DFT results

Within DFT (PBEsol), NiZnTe (nickel zinc telluride) in No. 129 is found to have a ρλ along the c-axis of 38.88 10⁻¹⁶ Ω m².
BaSrPdMg in R3m was studied in r2SCAN meta-GGA, where its ρλ along the c-axis equals 31.29 10⁻¹⁶ Ω m².